First-principles data

DFT (PBE) run on SnGe4Si4C3 [No. 8] finished: density of states N(E) averaged over approximately EF ± 0.4 eV = 0.147 states/eV per atom, energy of mixing ΔE_mix (reference states: Ge5Si4C3 and Sn5Si4C3, both in space group Cm) = 35.25 meV/atom
DFT-LDA run on Ga2AlN2P [No. 156], point defect Cd_Al (3-fold site), 1 in 6 finished: density of states N(E) averaged over approximately EF ± 0.4 eV = 0.061 states/eV per atom
BLYP run on ordered Ge0.5SiSn0.5C [No. 119], neutral point defect V_Sn, 30-atom cell finished: density of states N(E) averaged over approximately EF ± 0.4 eV = 0.218 states/eV per atom
DFT (PBE) run on Ta2VC3 [No. 164] finished: density of states N(E) averaged over approximately EF ± 0.4 eV = 0.422 states/eV per atom
AM05 run on VIr3 [No. 139], point defect Cu_Ir (site 2 of 2), 1 in 24 finished: density of states N(E) averaged over approximately EF ± 0.4 eV = 0.796 states/eV per atom
DFT-LDA run on Ti2CN [R-3m], neutral N vacancy, 28-atom cell finished: density of states N(E) averaged over approximately EF ± 0.4 eV = 0.288 states/eV per atom
DFT (PBE) run on Mg5AlIn [No. 12] finished: density of states N(E) averaged over approximately EF ± 0.4 eV = 0.376 states/eV per atom, energy of mixing ΔE_mix (reference states: Mg5In2 and Mg5Al2, both in space group C2/m) = -2.688 meV/atom
BLYP run on TiTaSiGe [No. 59] finished: density of states N(E) averaged over approximately EF ± 0.4 eV = 0.487 states/eV per atom
DFT (PBE) run on Ba5Si3 [P4/ncc] (remark: doubtful: the average over energy may be far from the value at the Fermi level itself, and can even change the other way) finished: density of states N(E) averaged over approximately EF ± 0.4 eV = 0.559 states/eV per atom
r2SCAN meta-GGA run on Ti2PtNiSi2 [No. 31], neutral point defect V_Pt, 24-atom cell finished: density of states N(E) averaged over approximately EF ± 0.4 eV = 0.529 states/eV per atom
DFT-LDA run on Au3In [No. 69] finished: density of states N(E) averaged over approximately EF ± 0.4 eV = 0.285 states/eV per atom
DFT (PBE) run on PtSn4 [No. 68], point defect Pd_Pt, 16.7% Pd finished: density of states N(E) averaged over approximately EF ± 0.4 eV = 0.398 states/eV per atom
DFT (PBEsol) run on TiMoPd2Si4 [P4/mmm], neutral Ti vacancy, 32-atom cell finished: density of states N(E) averaged over approximately EF ± 0.4 eV = 0.464 states/eV per atom
DFT-LDA run on platinum digermanide [No. 58], neutral point defect Pt_i, 24-atom cell finished: density of states N(E) averaged over approximately EF ± 0.4 eV = 0.312 states/eV per atom
DFT-LDA run on vanadium diselenide, point defect Sb_V in a sheet, under +1.6% of biaxial strain in its plane, 1 in 12 (remark: not the ground state) finished: density of states N(E) averaged over approximately EF ± 0.4 eV = 0.636 states/eV per atom, spin polarization near EF = -1.19 %, net magnetic moment of the simulation cell (spin only) = 5.634 Bohr magnetons, largest local spin magnetic moment μ_spin = 0.569 Bohr magnetons
DFT (PBE) run on LiPt2Sn [No. 194], point defect Ni_Li, 1 in 8 finished: density of states N(E) averaged over approximately EF ± 0.4 eV = 0.506 states/eV per atom